Computed values

Q: What does HSE06 give for an O vacancy near the interface of amorphous Al2O3 on amorphous SiO2 (3.1 Å into the amorphous SiO2 from interface 1, at a site bonded to 2 Si) (remark: one site in one model; shallow levels aren't counted; includes a wider rearrangement of the stack)?
A: The most stable defect charge state with the Fermi energy at the amorphous Al2O3 valence-band edge is 2 e and the equilibrium defect charge in the n-type limit, EF = EC of amorphous Al2O3 is 0.00 e.

Q: What does rev-vdW-DF2//r2SCAN+rVV10 give for the reaction O-H* + O-Hf(OMe)3* → (O)2Hf(OMe)2* + MeOH (later ligand exchange; following O-H* + Hf(OMe)4 → O-Hf(OMe)3* + MeOH; the grafted Hf is bonded to one O and two OH of the surface) on amorphous SiO2 with 4.1×10¹⁴ OH/cm² (slab model with a 1.45 nm² lateral cell) (remark: not checked against measurements; one patch of a glass that a learned potential made)?
A: The reaction energy ΔEr to the isolated products is 0.53 eV, the ΔE_rxn (adsorbed products, before desorption) is -0.09 eV and the desorption energy of the gaseous product is 0.62 eV.

Q: What does transition-state theory on PBEsol give for a single Rh adatom at a B-type step on Rh(111) with Al in every other edge site (remark: the same calculation in r2SCAN+rVV10 missed its lab check on barriers; the adatom is metastable, as it's lower once it enters or rearranges the surface; the added element's arrangement is assumed)?
A: The hopping rate per path for step descent at 25 °C is 0.0023 s⁻¹, the hopping rate per path for step descent at 100 °C is 2.4 s⁻¹, the hopping rate per path for step descent at 250 °C is 6500 s⁻¹ and the hopping rate per path for step descent at 400 °C is 510000 s⁻¹.

Task: estimate the transition-state theory on optB88-vdW//r2SCAN+rVV10 result for the reaction O-H* + RuCpEt(CO)2 → O-Ru(C5H5)(CO)2* + C2H6 (RuCpEt(CO)2 = dicarbonyl(cyclopentadienyl)(ethyl)ruthenium) on Cu2O(100) with a bridging OH density of 5.6 nm⁻², as a model of the native oxide on Cu (supercell area 1.43 nm², p_gas = 10 Pa) (remark: r2SCAN+rVV10 missed its lab check on sticking probabilities; with estimated vibrations).
Answer: log₁₀ of the net reaction rate per surface site (s⁻¹) at 150 °C, side reactions ignored -11.1, log₁₀ of the net reaction rate per surface site (s⁻¹) at 250 °C, side reactions ignored -9.3, log₁₀ of the net reaction rate per surface site (s⁻¹) at 350 °C, side reactions ignored -8.1 and log₁₀ of the net reaction rate per surface site (s⁻¹) at 450 °C, side reactions ignored -7.2

Q: What does r2SCAN+rVV10 give for a 5-layer stack of WSe2 in AbA BcB CaC BcB CbC stacking (sites lettered from the bottom, anions in capitals)?
A: The Δz between the facing atomic planes of layers 1 and 2 (bottom layer = 1) is 3.279 Å, the Δz between the facing atomic planes of layers 2 and 3 (bottom layer = 1) is 3.271 Å, the Δz between the facing atomic planes of layers 3 and 4 (bottom layer = 1) is 3.273 Å and the Δz between the facing atomic planes of layers 4 and 5 (bottom layer = 1) is 3.266 Å.

Q: What does RPBE give for vacancy-mediated ruthenium diffusion on the aluminum sublattice in Al (No. 225) (path: the lowest for long-range travel) (remark: a rival form or path lies close; the same calculation in PBEsol missed its lab check)?
A: The minimum eigenvalue of ΔPij = Pij(saddle) − ⟨Pij(ground state)⟩, averaged over orientations, P being the elastic dipole tensor (positive for expansion) is 4.1 eV, the middle eigenvalue of ΔP = P_saddle − ⟨P_ground state⟩, with ⟨ ⟩ the average over orientations (positive for lattice expansion) is 5.1 eV and the largest principal value of the saddle-point elastic dipole tensor relative to the orientationally averaged ground-state dipole tensor (positive for lattice expansion) is 6.5 eV.

Task: estimate the PBE0-D3(BJ)//ωB97X-D3(BJ) result for the dissociation of WO2(OH)2 into WO(OH)2 and O in the gas phase (remark: not checked against measurements).
Answer: BDE at 0 K 7.01 eV

Task: estimate the harmonic transition-state theory on optB88-vdW//rev-vdW-DF2 result for the surface reaction SiI2CH3_ads → CH3_ads + SiI2_ads on NbSi2(10-12), Si termination (remark: the same calculation in rev-vdW-DF2 missed its lab check on barriers).
Answer: log10 of the forward rate constant in s⁻¹ at 200 °C 0.1, log10 of the forward rate constant in s⁻¹ at 300 °C 2.2 and log10 of the forward rate constant in s⁻¹ at 400 °C 3.8

Q: What does unimolecular rate theory on PBE0-D3(BJ) give for gaseous CH3CH(CH3)NC(CH3)NC(CH3)CH3 (10 Pa in a N2 background of 100 Pa) (remark: the same calculation in ωB97M-V missed its lab check on main-group rates; faster routes may be missing)?
A: The log10 of an upper bound on the summed rates of all one-step unimolecular decomposition channels in s⁻¹ at 100 °C is -21.6, the log10 of an upper bound on the summed rates of all one-step unimolecular decomposition channels in s⁻¹ at 200 °C is -12.7, the log10 of an upper bound on the summed rates of all one-step unimolecular decomposition channels in s⁻¹ at 300 °C is -6.9, the log10 of an upper bound on the summed rates of all one-step unimolecular decomposition channels in s⁻¹ at 400 °C is -2.8 and the temperature giving an upper bound of 0.01 s⁻¹ on the total first-order rate constant for one-step unimolecular decomposition is 425 °C.

Q: What does r2SCAN+rVV10 give for one Ne atom in Si4O5N2 in the amorphous state (at one cell's bottleneck, in a ring of 7 Si, 2 N and 5 O atoms, centred 2.11 Å from the nearest atom of the undisturbed glass, closest contact Ne to N 2.31 Å, at the transition state) (remark: a learned potential made the glass; the barrier is only a lower bound for its path; the top is approximate, as no saddle converged)?
A: The highest harmonic vibrational wavenumber of the guest in the rigid glass is 370 cm⁻¹ and the 2nd highest harmonic vibrational wavenumber of the guest in the rigid glass is 170 cm⁻¹.

Q: What does r2SCAN give for an In atom (bonded to 5 O; 3.61 Å from the defect) at an O vacancy (charge +2; the missing O was bonded to 1 In, 1 Ga and 1 Zn; nearest metals Zn at 2.2 Å, In at 2.2 Å, Ga at 2.3 Å, Zn at 3.3 Å and In at 3.4 Å) in amorphous indium gallium zinc oxide with an atomic ratio of In:Ga:Zn = 4:2:3 (remark: not checked against measurements; a learned potential made the glass; without the cell's charged background, about 0.2 eV higher per unit of positive charge; with the core hole its sign may differ)?
A: The initial-state contribution to the In 1s binding energy shift from the average over In atoms in the defect-free film is -0.49 eV and the ΔEB(In 1s, initial state) with respect to the same site in the defect-free cell is -0.32 eV.

Task: estimate the rev-vdW-DF2 result for the reaction Ru(C6H6)(chd)* + O* → Ru(cyclo[CCHCHCHCHCH])(chd)* + OH* on Ru(10-15) (chd: 1,3-cyclohexadiene) (remark: this method missed its lab check).
Answer: transition-state energy relative to the separately adsorbed reactants 1.24 eV